Computed values

According to DFT (PBEsol), anti-CdCl2-type cesium oxide (ε_biax = -3.6% in the (0001) plane, all other strains zero) has a lowest optical phonon at the zone centre (negative if imaginary) of 52.28 cm⁻¹, a mean electronic relative permittivity of 4.852 and a long-wavelength refractive index (mean over directions) of 2.203.
At the DFT (PBEsol) level, Ga2AlN2Sb in Imm2, orthorhombic shows a lowest optical phonon at the zone centre (negative if imaginary) of 45.32 cm⁻¹.